At the HSE06 on r²SCAN geometries level, B on C's site at the Si core of the basal 90° Shockley partial in CSi (space group No. 186) (4H polytype, Burgers vector 1/3⟨1-100⟩, line along ⟨11-20⟩, glide plane (0001), core structure: glide set, with the single-period reconstruction, one defect per 12.3 Å of line) (remark: the same calculation in r2SCAN missed its lab check in Si) shows a defect–dislocation binding energy at EF = EV + 0.76 eV, positive for attraction of 2.53 eV and a defect–dislocation binding energy at EF = EV + 2.61 eV, positive for attraction of 0.97 eV. At the rev-vdW-DF2//r²SCAN+rVV10 level, the reaction Mo(NtBu)2(NMe2)2 → Mo(NtBu)2(NMe2)* + NMe2* (Mo(NtBu)2(NMe2)2 = bis(tert-butylimido)bis(dimethylamido)molybdenum) on clean TiSi2(001) with the C54 structure (supercell area of 1.57 nm²) (remark: not checked against measurements; other bonds change too; the slab has a lower form) shows a ΔE, separated reactants → adsorbed products, annealed surface of -4.71 eV. According to r²SCAN, an O atom (neighbours Zn at 1.86 Å (which has 2 O), Ga at 1.87 Å (5 O), Zn at 1.97 Å (4 O); 1.79 Å from the defect) at an O vacancy holding one H (charge 0; as H on metal; the missing O was bonded to 2 Ga and 1 Zn; nearest metals Zn at 1.4 Å, Ga at 1.9 Å, Ga at 2.3 Å, Zn at 3.1 Å and Zn at 3.7 Å) in amorphous multicomponent oxide with In, Ga and Zn cations in a mole ratio of 1:3:2 (remark: not checked against measurements; a learned potential made the glass; this form is never the stable one in HSE06) has a ¹⁷O isotropic hfcc of -34.7 MHz, a principal ¹⁷O HFCC (smallest in magnitude) of -20.7 MHz, a ¹⁷O hyperfine tensor eigenvalue of second-largest magnitude of -21.3 MHz and an oxygen-17 principal hyperfine parameter A of largest magnitude of -62.2 MHz. At the r²SCAN ΔSCF on r²SCAN+rVV10 geometries level, a surface Hf atom (bonded to 7 O; 2.5 Å below the adsorbate-free surface's top heavy atom) beside reacted HCl (split into Cl (on Hf) and H (on O)) on amorphous HfO2 surface at a coverage of 6.7 OH per nm² (coverage = 0.84/nm2) (remark: its lab check passed, but had no case like this; one small patch, and a learned potential made the glass; other products may be lower; less sure for a transition metal in a compound) shows a Hf 4f7/2 relative binding energy (substrate line set to zero) of 0.62 eV, a Hf 4f7/2 core-level shift excluding final-state screening, relative to the same line of the substrate of 0.44 eV and a final-state term of ΔEB(Hf 4f7/2) relative to the substrate peak of 0.18 eV.